First-principles data

Task: estimate the r2SCAN-D4/SMD//B3LYP-D4 with 12 explicit outer waters result for the aqueous equilibrium [MoF2(OH)2(H2O)2] + HF ⇌ [MoF3(OH)(H2O)2] + H2O (remark: not checked against measurements, and ωB97M-V/SMD's mean absolute error on binding constants is 1.8 log units).
Answer: base-10 logarithm of the equilibrium constant at 25 °C 2.5

Task: estimate the ωB97M-V/SMD//B3LYP-D4 with no outer waters result for the aqueous equilibrium [SiO(OH)3]⁻ + C3H6O3 ⇌ [Si(C3H4O3)(OH)3]⁻ + H2O (ligand, in any protonation state: L-lactate) (remark: not checked against measurements, and ωB97M-V/SMD's mean absolute error on binding constants is 8.1 log units).
Answer: base-10 logarithm of the equilibrium constant at 25 °C 10.0 and standard Gibbs energy of reaction (ΔrG°) at 25 °C -57.2 kJ mol⁻¹

Q: What does r2SCAN-D4/SMD//B3LYP-D4 with no outer waters give for the aqueous ligand exchange reaction [MoO4]²⁻ + C6H8O7 → [MoO2(C6H5O7)(OH)]²⁻ + H2O (ligand, in any protonation state: citrate) (remark: not checked against measurements, and ωB97M-V/SMD's mean absolute error on binding constants is 8.1 log units)?
A: The base-10 logarithm of the equilibrium constant at 25 °C is 15.5.

Q: What does r2SCAN-D4/SMD//B3LYP-D4 with no outer waters give for the reaction [Hf(HPO4)(OH)2(H2O)3] + H3PO4 ⇌ [Hf(HPO4)(H2PO4)(OH)(H2O)3] + H2O in aqueous solution (ligand, in any protonation state: phosphate) (remark: not checked against measurements, and ωB97M-V/SMD's mean absolute error on binding constants is 8.1 log units)?
A: The base-10 logarithm of the equilibrium constant at 25 °C is 9.8.

Q: What does ωB97M-V/C-PCM//B3LYP-D4 with no outer waters give for the reaction [TaO(OH)4(H2O)]⁻ + HF ⇌ [TaF(OH)5]⁻ + H2O in aqueous solution (remark: not checked against measurements, and ωB97M-V/SMD's mean absolute error on binding constants is 8.1 log units)?
A: The base-10 logarithm of the equilibrium constant at 25 °C is 13.6.

Task: estimate the LC-ωPBE-D3(BJ)/SMD//B3LYP-D4 with no outer waters and a literature proton hydration energy result for the aqueous equilibrium [TaO(OH)3(H2O)2] + HSO4⁻ + H⁺ ⇌ [Ta(SO4)(OH)3(H2O)2] + H2O (ligand, in any protonation state: sulfate) (remark: not checked against measurements, and ωB97M-V/SMD's mean absolute error on binding constants is 8.1 log units).
Answer: base-10 logarithm of the equilibrium constant at 25 °C 9.3

Q: What does r2SCAN-D4/SMD//B3LYP-D4 with no outer waters give for the aqueous equilibrium [WO3(OH)]⁻ + H4SiO4 ⇌ [WO3(H3SiO4)]⁻ + H2O (ligand, in any protonation state: silicate) (remark: not checked against measurements, and ωB97M-V/SMD's mean absolute error on binding constants is 8.1 log units)?
A: The base-10 logarithm of the equilibrium constant at 25 °C is 0.6.

Task: estimate the ωB97M-V/SMD//B3LYP-D4 with no outer waters and a literature proton hydration energy result for the aqueous equilibrium [TeO(OH)2(H2O)] + Cl⁻ + H2O + H⁺ ⇌ [TeCl(OH)3(H2O)2] (remark: not checked against measurements, and ωB97M-V/SMD's mean absolute error on binding constants is 8.1 log units).
Answer: base-10 logarithm of the equilibrium constant at 25 °C 5.7 and standard Gibbs energy of reaction (ΔrG°) at 25 °C -32.3 kJ mol⁻¹

Q: What does r2SCAN-D4/SMD//B3LYP-D4 with no outer waters give for the aqueous ligand exchange reaction [SiO2(OH)2]²⁻ + C2H4O2 → [SiO2(C2H3O2)(OH)]²⁻ + H2O (ligand, in any protonation state: acetate) (remark: not checked against measurements, and ωB97M-V/SMD's mean absolute error on binding constants is 8.1 log units)?
A: The base-10 logarithm of the equilibrium constant at 25 °C is 0.2.

Task: estimate the ωB97M-V/SMD//B3LYP-D4 with 12 explicit outer waters plus a DLPNO-CCSD(T) correction found without them result for the reaction [Ge(H2PO4)(OH)3(H2O)] + H3PO4 ⇌ [Ge(H2PO4)2(OH)2(H2O)] + H2O in aqueous solution (ligand, in any protonation state: phosphate) (remark: not checked against measurements, and ωB97M-V/SMD's mean absolute error on binding constants is 1.8 log units; a species may have a lower form).
Answer: base-10 logarithm of the equilibrium constant at 25 °C 1.3

Q: What does ωB97M-V/SMD//B3LYP-D4 with no outer waters give for the aqueous equilibrium [AsO2(OH)2]⁻ + C3H4O4 ⇌ [As(C3H2O4)(OH)4]⁻ (ligand, in any protonation state: malonate) (remark: not checked against measurements, and ωB97M-V/SMD's mean absolute error on binding constants is 8.1 log units)?
A: The base-10 logarithm of the equilibrium constant at 25 °C is -2.8 and the standard Gibbs energy of reaction (ΔrG°) at 25 °C is 15.9 kJ mol⁻¹.

Q: What does ωB97M-V/SMD//B3LYP-D4 with no outer waters give for the aqueous equilibrium [TiF2(OH)2(H2O)2] + HF ⇌ [TiF3(OH)(H2O)2] + H2O (remark: not checked against measurements, and ωB97M-V/SMD's mean absolute error on binding constants is 8.1 log units)?
A: The base-10 logarithm of the equilibrium constant at 25 °C is 8.7 and the standard Gibbs energy of reaction (ΔrG°) at 25 °C is -49.5 kJ mol⁻¹.

Q: What does ωB97M-V/C-PCM//B3LYP-D4 with no outer waters give for the binding of neutral C6H9N3O2 to [Ti(OH)4(H2O)2] in water yielding [Ti(C6H8N3O2)(OH)3] and 3 H2O (ligand, in any protonation state: L-histidinate) (remark: not checked against measurements, and ωB97M-V/SMD's mean absolute error on binding constants is 8.1 log units)?
A: The base-10 logarithm of the equilibrium constant at 25 °C is 15.4.

Task: estimate the PBE0-D3(BJ)/SMD//B3LYP-D4 with no outer waters and a literature proton hydration energy result for the aqueous equilibrium [MoO(OH)4]⁻ + Cl⁻ + H⁺ ⇌ [MoOCl(OH)3(H2O)]⁻ (remark: not checked against measurements, and ωB97M-V/SMD's mean absolute error on binding constants is 8.1 log units).
Answer: base-10 logarithm of the equilibrium constant at 25 °C 9.0

Task: estimate the ωB97M-V/SMD//B3LYP-D4 with 12 explicit outer waters plus a DLPNO-CCSD(T) correction found without them result for the binding of neutral C5H9NO2 to [Ti(OH)4(H2O)2] in water yielding [Ti(C5H8NO2)(OH)3(H2O)] and 2 H2O (ligand, in any protonation state: L-prolinate) (remark: not checked against measurements, and ωB97M-V/SMD's mean absolute error on binding constants is 1.8 log units).
Answer: base-10 logarithm of the equilibrium constant at 25 °C 7.9

Task: estimate the r2SCAN-D4/SMD//B3LYP-D4 with 12 explicit outer waters result for the reaction [ZrF(OH)(H2O)6]²⁺ + HF ⇌ [ZrF2(H2O)6]²⁺ + H2O in aqueous solution (remark: not checked against measurements, and ωB97M-V/SMD's mean absolute error on binding constants is 1.8 log units).
Answer: base-10 logarithm of the equilibrium constant at 25 °C 6.8

Task: estimate the PBE0-D3(BJ)/SMD//B3LYP-D4 with no outer waters and a literature proton hydration energy result for the aqueous equilibrium [Zr(OH)4(H2O)2] + C2F3O2⁻ + H⁺ ⇌ [Zr(C2F3O2)(OH)3(H2O)2] + H2O (ligand, in any protonation state: trifluoroacetate) (remark: not checked against measurements, and ωB97M-V/SMD's mean absolute error on binding constants is 8.1 log units).
Answer: base-10 logarithm of the equilibrium constant at 25 °C 8.6

Q: What does r2SCAN-D4/SMD//B3LYP-D4 with 12 explicit outer waters give for the reaction [Sn(OH)4(H2O)2] + H4SiO4 ⇌ [Sn(H3SiO4)(OH)3(H2O)2] + H2O in aqueous solution (ligand, in any protonation state: silicate) (remark: not checked against measurements, and ωB97M-V/SMD's mean absolute error on binding constants is 1.8 log units)?
A: The base-10 logarithm of the equilibrium constant at 25 °C is -1.2.

Q: What does ωB97M-V/SMD//B3LYP-D4 with no outer waters give for the binding of neutral C3H7NO2 to [Hf(OH)4(H2O)2] in water yielding [Hf(C3H6NO2)(OH)3(H2O)] and 2 H2O (ligand, in any protonation state: L-alaninate) (remark: not checked against measurements, and ωB97M-V/SMD's mean absolute error on binding constants is 8.1 log units)?
A: The base-10 logarithm of the equilibrium constant at 25 °C is 7.0 and the standard Gibbs energy of reaction (ΔrG°) at 25 °C is -39.7 kJ mol⁻¹.

Task: estimate the r2SCAN-D4/SMD//B3LYP-D4 with no outer waters result for the reaction [MoO2(H3SiO4)(OH)(H2O)2] + H4SiO4 ⇌ [MoO2(H3SiO4)2(H2O)2] + H2O in aqueous solution (ligand, in any protonation state: silicate) (remark: not checked against measurements, and ωB97M-V/SMD's mean absolute error on binding constants is 8.1 log units).
Answer: base-10 logarithm of the equilibrium constant at 25 °C -0.6

Q: What does ωB97M-V/C-PCM//B3LYP-D4 with no outer waters give for the aqueous equilibrium [RuF2(OH)2(H2O)2] + HF ⇌ [RuF3(OH)(H2O)2] + H2O (remark: not checked against measurements, and ωB97M-V/SMD's mean absolute error on binding constants is 8.1 log units)?
A: The base-10 logarithm of the equilibrium constant at 25 °C is 3.4.

Task: estimate the ωB97M-V/SMD//B3LYP-D4 with 12 explicit outer waters plus a DLPNO-CCSD(T) correction found without them result for the binding of neutral C2H6O2 to [TaO(OH)3(H2O)2] in water yielding [Ta(C2H4O2)(OH)3(H2O)] and 2 H2O (ligand, in any protonation state: ethylene glycol) (remark: not checked against measurements, and ωB97M-V/SMD's mean absolute error on binding constants is 1.8 log units).
Answer: base-10 logarithm of the equilibrium constant at 25 °C 2.1

Q: What does ωB97M-V/SMD//B3LYP-D4 with 12 explicit outer waters plus a DLPNO-CCSD(T) correction found without them give for the aqueous equilibrium [MoO2(C2H3O2)(OH)(H2O)2] + C2H4O2 ⇌ [MoO2(C2H3O2)(C2H4O2)(OH)(H2O)] + H2O (ligand, in any protonation state: acetate) (remark: not checked against measurements, and ωB97M-V/SMD's mean absolute error on binding constants is 1.8 log units)?
A: The base-10 logarithm of the equilibrium constant at 25 °C is -1.0.

Q: What does ωB97M-V/C-PCM//B3LYP-D4 with no outer waters give for the reaction [VO2(OH)2]⁻ + HF ⇌ [VO2F(OH)]⁻ + H2O in aqueous solution (remark: not checked against measurements, and ωB97M-V/SMD's mean absolute error on binding constants is 8.1 log units)?
A: The base-10 logarithm of the equilibrium constant at 25 °C is 8.3.

Q: What does ωB97M-V/SMD//B3LYP-D4 with 12 explicit outer waters plus a DLPNO-CCSD(T) correction found without them give for the reaction [PtCl3(OH)3]²⁻ + Cl⁻ + H⁺ ⇌ [PtCl4(OH)2]²⁻ + H2O in aqueous solution (remark: not checked against measurements, and ωB97M-V/SMD's mean absolute error on binding constants is 1.8 log units)?
A: The base-10 logarithm of the equilibrium constant at 25 °C is 8.2.

Q: What does LC-ωPBE-D3(BJ)/SMD//B3LYP-D4 with no outer waters give for the ligand exchange [TiO(OH)4]²⁻ + C2H4O3 → [TiO(C2H2O3)(OH)2]²⁻ + 2 H2O in water (ligand, in any protonation state: glycolate) (remark: not checked against measurements, and ωB97M-V/SMD's mean absolute error on binding constants is 8.1 log units)?
A: The base-10 logarithm of the equilibrium constant at 25 °C is 16.6.

Task: estimate the PBE0-D3(BJ)/SMD//B3LYP-D4 with 12 explicit outer waters result for the reaction [WO2(OH)2(H2O)2] + H2O2 ⇌ [WO(O2)(OH)2(H2O)2] + H2O in aqueous solution (ligand, in any protonation state: peroxide) (remark: not checked against measurements, and ωB97M-V/SMD's mean absolute error on binding constants is 1.8 log units).
Answer: base-10 logarithm of the equilibrium constant at 25 °C 2.8

Task: estimate the ωB97M-V/SMD//B3LYP-D4 with no outer waters result for the aqueous ligand exchange reaction [HfF4(OH)2]²⁻ + HF → [HfF5(OH)]²⁻ + H2O (remark: not checked against measurements, and ωB97M-V/SMD's mean absolute error on binding constants is 8.1 log units).
Answer: base-10 logarithm of the equilibrium constant at 25 °C 11.6 and standard Gibbs energy of reaction (ΔrG°) at 25 °C -66.1 kJ mol⁻¹

Task: estimate the DLPNO-CCSD(T)/CBS//B3LYP-D4 plus ωB97M-V/SMD solvation with no outer waters result for the aqueous equilibrium [MoO4]²⁻ + C4H6O5 ⇌ [MoO2(C4H3O5)(OH)]²⁻ + H2O (ligand, in any protonation state: L-malate) (remark: not checked against measurements, and ωB97M-V/SMD's mean absolute error on binding constants is 8.1 log units).
Answer: base-10 logarithm of the equilibrium constant at 25 °C 11.0

Q: What does ωB97M-V/C-PCM//B3LYP-D4 with no outer waters give for the aqueous equilibrium [Hf(OH)4(H2O)2] + HF ⇌ [HfF(OH)3(H2O)2] + H2O (remark: not checked against measurements, and ωB97M-V/SMD's mean absolute error on binding constants is 8.1 log units)?
A: The base-10 logarithm of the equilibrium constant at 25 °C is 12.4.

Q: What does ωB97M-V/C-PCM//B3LYP-D4 with no outer waters give for the reaction [WO2(C2H4O2)(OH)2(H2O)] + C2H4O2 ⇌ [WO2(C2H4O2)2(OH)2] + H2O in aqueous solution (ligand, in any protonation state: acetate) (remark: not checked against measurements, and ωB97M-V/SMD's mean absolute error on binding constants is 8.1 log units)?
A: The base-10 logarithm of the equilibrium constant at 25 °C is -1.9.

Q: What does r2SCAN-D4/SMD//B3LYP-D4 with no outer waters give for the reaction [WF4(OH)(H2O)] + HF ⇌ [WF5(H2O)] + H2O in aqueous solution (remark: not checked against measurements, and ωB97M-V/SMD's mean absolute error on binding constants is 8.1 log units)?
A: The base-10 logarithm of the equilibrium constant at 25 °C is 2.5.